Compound  Space group  Case  Functional  Remark  Result
Hf2In5(100) surface  No. 127  film 5.1 angstroms in thickness  WC  -  electronic DOS in a window of about ±0.2 eV centered on the Fermi energy 0.806 states/eV per atom
NbMo5  C2/m  -  DFT-PBEsol  -  lowest optical-branch frequency at the BZ center (negative for an imaginary mode) 169.5 cm^-1
θ-Al2Cu  -  Nb_Cu, 25% Nb substitution  DFT (r2SCAN)  -  electronic DOS in a window of about ±0.4 eV centered on the Fermi energy 0.391 states/eV per atom
Zr2NbAu(110) surface  No. 123  film 4.8 angstroms in thickness  SCAN+rVV10  doubtful  electronic DOS in a window of about ±0.2 eV centered on the Fermi energy 1.195 states/eV per atom
Ga7P3As2Sb2  No. 8  neutral Sb_P (site 2 of 3), 42-atom cell, chemical potentials of the pure elements  SOGGA  doubtful: it includes the strain energy of another functional's geometry  ΔE_f 0.4 eV
Ca3MnGa3Ge2  -  (10-10)-oriented slab, roughly 12 angstroms thick, using the ordered phase's crystallographic axes, outermost calcium atoms replaced by strontium  DFT-PBEsol  -  mean distance to the closest neighbouring atom 2.767 Å; thickness t measured between outermost atomic centres 11.44 Å; nearest-neighbour separation between a substitutional atom and the host film 3.020 Å
Co2MoSi3  No. 160  Ge_Si (site 1 of 3), sublattice concentration 1/12  DFT-PBEsol  -  substitution energy E_sub 0.6 eV
BSi2As(110) surface  No. 122  film 3.6 angstroms in thickness  hybrid DFT (HSE06)  -  computed energy gap 0.7 eV
MnCu4S5(100) surface  No. 82  film 16.2 angstroms in thickness  hybrid DFT (HSE06)  doubtful: it includes the strain energy of another functional's geometry  specific surface energy 0.5 J m⁻²
Cu4ZnCdGe2S2Se6  No. 8  -  HLE17  -  m_e* 0.13 m_e
CuAuAg3  No. 15  -  DFT (r2SCAN)  doubtful: the cell and its end members may not have kept one structure  Au2Ag3–Cu2Ag3 mixing energy (Immm endmembers as reference) -2.262 meV/atom
Mo2SSe2Te  C2/m  -  HSE06+D3  -  average layer-to-layer distance 6.699 Å
MgPbF6(11-20) surface  No. 148  film 5.3 angstroms in thickness  DFT-PBEsol  -  E_vac − E_VBM 9.2 eV
Ca3Cu4Ga4  I-43m  (100) surface, 11.2 Å film  vdW-DF3-opt1  -  electronic DOS in a window of about ±0.2 eV centered on the Fermi energy 0.673 states/eV per atom
Mo2S3Te  No. 10  2D sheet, 3L  DFT (LDA)  doubtful  E_vac − E_CBM 5.0 eV
LaAu7Zn5  No. 5  neutral Vac_Au (next to 6 Au, 2 La and 4 Zn), cell size N_atoms = 26  N12  -  electronic DOS in a window of about ±0.4 eV centered on the Fermi energy 0.378 states/eV per atom